Simulation summary

MACE-MPA-0 (machine-learned potential) predicts that monoclinic LiNa2AgO2 (C2/c, no. 15) (remark: doubtful: the cell and its end members may not have kept one structure) has an energy of mixing from LiAg3O2 and LiNa3O2 in the Ibam structure of -68.40 meV/atom.